formula	method	remark	result
WP₂(010)/Ti₄O₅(101) stack	r²SCAN+rVV10	-	interfacial work of separation 3.24 J/m2; d_min (film–substrate) 2.31 Å; Φ(WP₂) − Φ(Ti₄O₅) 1.65 eV
LiI(100)/ScNiSb(100) stack	r²SCAN+rVV10	-	interfacial work of separation 1.10 J/m2; d_min (film–substrate) 2.68 Å; interface dipole potential step ΔV -0.961 eV
Pd(111)/GdNbO₄(110) stack, fit 2	r²SCAN+rVV10	this method failed a lab check: work of separation	interfacial work of separation 1.22 J/m2
CuGaSe₂(110)/NaTmS₂(101̄4) stack, fit 2	r²SCAN+rVV10	-	interfacial work of separation 0.545 J/m2; d_min (film–substrate) 2.23 Å; interface dipole potential step ΔV 1.53 eV
Fm-3m Ca(110) on Pm-3m Ba3SnO(110)	r²SCAN+rVV10	-	interfacial work of separation 0.698 J/m2; d_min (film–substrate) 3.38 Å; Φ(Ca) − Φ(Ba₃SnO) 1.19 eV
InGaAs₂(100) [zincblende (110)]/MgO(100) stack, fit 2	r²SCAN+rVV10	-	interfacial work of separation 0.339 J/m2; d_min (film–substrate) 2.93 Å; interface dipole potential step ΔV 0.272 eV
Ba₂SnO₄(001)/monoclinic Ga₂O₃(100) stack	r²SCAN+rVV10	-	interfacial work of separation 0.822 J/m2; d_min (film–substrate) 1.98 Å; interface dipole potential step ΔV -2.31 eV
Rb₂HgO₂(001)/SnTe(100) stack	r²SCAN+rVV10	-	interfacial work of separation 0.230 J/m2; d_min (film–substrate) 3.67 Å; interface dipole potential step ΔV -1.03 eV
MoN(101̄0)/tetragonal HfO₂(001) stack	r²SCAN+rVV10	this method failed a lab check: work of separation	interfacial work of separation 2.57 J/m2
Ir(111)/NaF(001)	r²SCAN+rVV10	this method failed a lab check: a work of adhesion's change between two substrates	interfacial work of separation 0.430 J/m2; work of adhesion (lesser of the work of separation and twice the metal surface energy) 0.427 J/m2; wetting angle θ 149 °
SrMg₂Sb₂(101̄1)/MoSe₂(0001) stack	r²SCAN+rVV10	-	interfacial work of separation 0.363 J/m2; d_min (film–substrate) 2.81 Å; interface dipole potential step ΔV -0.498 eV
ZnPtF₆(011̄2)/PbBr₂(001) stack	r²SCAN+rVV10	-	interfacial work of separation 0.273 J/m2; d_min (film–substrate) 2.53 Å; interface dipole potential step ΔV 1.37 eV
Pt(100)/CoAl(100) stack, fit 4	r²SCAN+rVV10	-	interfacial work of separation 5.46 J/m2; d_min (film–substrate) 2.38 Å; Φ(Pt) − Φ(CoAl) 1.79 eV
MoP(101̄0)/TiTe₂(0001) stack	r²SCAN+rVV10	-	interfacial work of separation 0.397 J/m2; d_min (film–substrate) 3.09 Å; Φ(MoP) − Φ(TiTe₂) 0.408 eV
tetragonal ZrO₂(001)/Sc₄C₃(100) stack	r²SCAN+rVV10	-	interfacial work of separation 1.84 J/m2; d_min (film–substrate) 2.00 Å; interface dipole potential step ΔV 1.29 eV
hexagonal CdSe(101̄0)/MgI₂(0001) stack	r²SCAN+rVV10	-	interfacial work of separation 0.208 J/m2; d_min (film–substrate) 3.77 Å; interface dipole potential step ΔV 0.414 eV